compound & space group & method & remark & result \\
\hline
La$_{2}$NiOsO$_{6}$ & R-3, no. 148 & r2SCAN+U & - & calculated direct band gap 0.77 eV; bandgap calculated with spin–orbit coupling (SOC) 0.41 eV \\
Ti$_{6}$MoPd & I4/mmm, no. 139 & r2SCAN & - & K$_{0}$ 132 GPa \\
Sr$_{2}$SnGeTe$_{5}$ & Cmc2$_{1}$, no. 36 & r2SCAN+rVV10 & - & bandgap calculated with spin–orbit coupling (SOC) 0.00 eV \\
Cs$_{3}$KF$_{4}$ & Cmmm, no. 65 & r2SCAN & - & K-site V$_{zz}$ 0.88 ×10²¹ V/m²; η$_{Q}$(K) 0.10; magnitude of C$_{Q}$(K) 1.28 MHz; highest ν$_{NQR}$(K) 0.643 MHz \\
Sc2TiAl & P4/mmm & r2SCAN & - & 3d orbital population per Sc atom (occupied states) 1.9; mean energy of the filled scandium 3d states measured from the Fermi level -1.37 eV; 3d orbital population per Ti atom (occupied states) 2.9; mean energy of the filled titanium 3d states measured from the Fermi level -1.18 eV; 3p orbital population per Al atom (occupied states) 2.8; mean energy of the filled aluminum 3p states measured from the Fermi level -2.04 eV \\
K$_{3}$SbO$_{3}$ & P2$_{1}$3, no. 198 & r2SCAN & - & 2p orbital population per O atom (occupied states) 5.2; O 2p-band center vs. VBM (occupied states) -1.56 eV \\
ScMgZn$_{17}$ & R3m, no. 160 & r2SCAN & - & mean imaginary part of the interband dielectric function from 800 to 2500 nm 75 \\
Ra$_{2}$SrCl$_{6}$ & Immm, no. 71 & HSE06 & - & calculated band-gap energy 6.47 eV \\
Ir3In2S2 & R-3m & r2SCAN & - & N(E$_{F}$) 0.55 per eV per atom \\
Sc$_{3}$RuIr$_{2}$ & P-3m1, no. 164 & r2SCAN & - & ε″ (interband, 0.5 eV) 27; ε″ (interband, 0.75 eV) 9.6; ε″ (interband, 1 eV) 19; ε″ (interband, 1.25 eV) 32; ε″ (interband, 1.5 eV) 26; ε″ (interband, 2 eV) 13 \\
Zr$_{2}$Ti$_{5}$Ni$_{2}$Zn & P4/mbm, no. 127 & r2SCAN & - & 4d orbital population per Zr atom (occupied states) 3.2; mean energy of the filled zirconium 4d states measured from the Fermi level -1.47 eV; 3d orbital population per Ti atom (occupied states) 2.9; mean energy of the filled titanium 3d states measured from the Fermi level -1.55 eV; 3d orbital population per Ni atom (occupied states) 8.7; mean energy of the filled nickel 3d states measured from the Fermi level -2.95 eV \\
Y$_{5}$AsTe$_{4}$ & I4/mmm, no. 139 & r2SCAN+rVV10 & - & N(E$_{F}$) 0.40 per eV per atom \\
TiSnO4 & Cmmm & r2SCAN + SOC & - & hole-band spin splitting 0.00 meV; valence-band spin-splitting constant 0.00 eV Å; SOC-induced conduction-band spin splitting 0.00 meV; linear spin-splitting coefficient of the conduction band 0.00 eV Å \\
lithium monoboride & P6$_{3}$/mmc, no. 194 & r2SCAN & metallic, and in good metals electrons carry most of the heat & K/μ 2.05; longitudinal sound velocity 9.33 km/s; transverse sound velocity 5.07 km/s; v$_{m}$ 5.66 km/s; T$_{Debye}$ 761 K; minimal lattice thermal conductivity (k$_{min}$) 2.2 W/mK \\
TiCrAs & Pnma, no. 62 & r2SCAN & - & magnetization M 0.00 Bohr magnetons per atom \\
calcium magnesium silicide & Pnma, no. 62 & r2SCAN & - & first-neighbor distance r(Mg–Si) 2.73 angstrom; first-neighbor distance r(Ca–Si) 3.08 angstrom \\
thallium calcium manganese chloride (Tl₂CaMnCl₆) & R-3 & r2SCAN+U+rVV10 & - & Mn-site V$_{zz}$ 0.38 ×10²¹ V/m²; η$_{Q}$(Mn) 0.00; magnitude of C$_{Q}$(Mn) 3.06 MHz; highest ν$_{NQR}$(Mn) 0.917 MHz; Cl-site V$_{zz}$ 5.30 ×10²¹ V/m²; η$_{Q}$(Cl) 0.04 \\
SrPdBi & Pnma & r2SCAN+rVV10 & - & reflectance (λ = 450 nm) 40 %; reflectance (λ = 550 nm) 36 %; reflectance (λ = 633 nm) 29 %; reflectance (λ = 650 nm) 29 % \\
Mg$_{8}$AgAu$_{2}$ & Immm, no. 71 & r2SCAN & - & abs. cross section per particle volume (small sphere in water, 400–700 nm) 12 μm²/μm³; abs. cross section per particle volume (small sphere in water, 700–1350 nm) 4.0 μm²/μm³ \\
Sc$_{2}$VPt$_{9}$ & P4/mmm, no. 123 & r2SCAN & - & Sc 3d contribution to N(E$_{F}$) in states per eV per Sc atom 0.12; V 3d contribution to N(E$_{F}$) in states per eV per V atom 1.06; Pt 5d contribution to N(E$_{F}$) in states per eV per Pt atom 0.65 \\
AmSiF$_{7}$ & P2$_{1}$, no. 4 & r2SCAN & - & absolute value of the spin moment μ$_{S}$ at the Am site (SOC included) 5.23 μ_B; total m$_{s}$ (with SOC) 5.84 μB per formula unit \\
ZnGa3As4 & I-42m & r2SCAN & - & reflectance (λ = 450 nm) 32 %; reflectance (λ = 550 nm) 23 %; reflectance (λ = 633 nm) 16 %; reflectance (λ = 650 nm) 15 % \\
MnPdAu$_{2}$ & P4/mmm, no. 123 & r2SCAN & - & magnetization M 1.11 Bohr magnetons per atom \\
Ni$_{2}$AuZn & P4/mmm, no. 123 & r2SCAN & - & average volume per atom 12.8 Å³/atom \\